Within r2SCAN, an O atom (bonded to 4 Zn; 2.97 Å from the defect) at interstitial H (charge -1; as H on metal; nearest metals Zn at 1.6 Å, Zn at 2.0 Å, Zn at 2.5 Å, Zn at 2.7 Å and Zn at 3.1 Å) in amorphous In-Ga-Zn oxide (In:Ga:Zn = 1:1:4) (remark: not checked against measurements; a learned potential made the glass; usually not the lowest form at this charge; without the cell's charged background, about 0.2 eV higher per unit of positive charge; with the core hole its sign may differ) is found to have an O 1s BE shift (initial state only) vs. mean O BE of the defect-free film of -0.11 eV and an initial-state contribution to the O 1s binding energy shift, referenced to the same atom with no defect present of -0.10 eV.

An O atom (bonded to 1 In and 3 Zn; 2.94 Å from the defect) at interstitial H (charge -1; as a hydroxyl; nearest metals Zn at 2.3 Å, Zn at 2.5 Å, Zn at 2.7 Å, In at 2.7 Å and In at 2.8 Å) in a-In–Ga–Zn–O with cation ratio In:Ga:Zn = 4:2:3 was studied in LAK on r2SCAN geometries (remark: such values missed their lab check; a learned potential made the glass; it may ionize in a larger cell; metals trap two of the electrons, and in HSE06 such forms are almost never as stable as charge +1), where its nuclear quadrupole coupling constant C_Q of ¹⁷O equals -3.05 MHz.

wurtzite-structure AlN containing 8.33 at.% calcium and 8.33 at.% silicon relative to total cations ((0001) film at -1% biaxial strain, one quasi-random Al40Ca4Si4N48 cell) was studied in r2SCAN+rVV10, where its average Born effective charge of N perpendicular to the c axis equals -2.56 e and its mean Z*<sub>∥</sub>(N), parallel to c equals -2.70 e.

Cu<sub>Hf</sub> in monoclinic hafnium dioxide (net spin 2 μB at charge -1 and 1 μB at charge -2, in a metastable form at charge -1) was studied in HISS (remark: such values missed their lab check), where its photoluminescence linewidth at 0 K for recombination of a conduction-band electron with the defect in charge state -1 equals 0.57 eV.

a single oxygen vacancy with an added NH unit near the amorphous HfO<sub>2</sub>/amorphous In<sub>2</sub>O<sub>3</sub> heterointerface (6.5 Å into the amorphous In2O3 from interface 1) was studied in HISS (remark: one site in one model; not checked against measurements), where its free-radical NH binding energy (positive for binding), total charge 0 unchanged equals 4.98 eV.

The reaction [C6H14Si]H* + RuO4 → [C6H14Si]ORuO2(OH)* at a full inhibitor layer of butyl(dimethylamino)dimethylsilane (bound by SiMe2(nBu)(NMe2) + H* → SiC6H15* + C2H7N; 2.1 per nm²) on OH-terminated amorphous SiO<sub>2</sub> (4.1 OH nm⁻²) (1.45 nm² cell, gas at 10 Pa) was studied in transition-state theory on r2SCAN+rVV10 (remark: not checked against measurements; one patch of a glass that a learned potential made; the product can fall back, so it assumes a further step that takes 1 s; the slab has a lower form; with estimated vibrations), where its lg(r<sub>net</sub> / s⁻¹) per site, competing pathways excluded, T = 150 °C equals -4.1, its lg(r<sub>net</sub> / s⁻¹) per site, competing pathways excluded, T = 250 °C equals -3.1 and its lg(r<sub>net</sub> / s⁻¹) per site, competing pathways excluded, T = 350 °C equals -3.1.

Within CCSD(T)//ωB97X-D3(BJ), gaseous NSi2H6 (name: disilylaminyl radical) is found to have an adiabatic electron affinity of 3.04 eV.

Within r2SCAN, a freestanding 0.67-nm-thick (110)-oriented thin film of molybdenum (Mo) (space group Im-3m, #229) (3 atomic layers, with 7.1 H atoms/nm² adsorbed in an ordered layer on the top face) (remark: not checked against measurements) is found to have a surface binding energy per adsorbed H atom with respect to ½ H<sub>2</sub> (negative if favourable, not ZPE-corrected) of -0.88 eV.